First-principles data

Q: What does DFT (PBEsol) give for a neutral Ta vacancy (V_Ta) in rhombohedral Ba2BiTaO6 (40-atom supercell, referenced to the pure elements) (remark: doubtful: it includes the strain energy of another functional's geometry)?
A: The formation energy E_f is 12.20 eV.

Q: What does SevenNet-0 (machine-learned potential) give for Mg6ZnCd3O10 in Pm?
A: The shear modulus (VRH average) is 61.69 GPa, the Young's modulus E in the Hill approximation is 162.7 GPa, the highest Γ-point phonon frequency of the simulation cell is 576.2 1/cm and the ΔE_mix vs. R-3m Mg3Zn2O5 and R-3m Mg3Cd2O5 is 10.22 meV/atom.

Task: estimate the DFT (PBEsol) result for the Ga4C3 (11-20) surface in No. 166 (8.4-Å-thick slab).
Answer: ionization potential (IP) 4.57 eV

Q: What does DFT (PBEsol) give for YAl2N3 in No. 36?
A: The calculated largest energy gap near the Fermi level is 2.185 eV and the calculated energy separation between the highest filled and lowest empty states is 2.185 eV.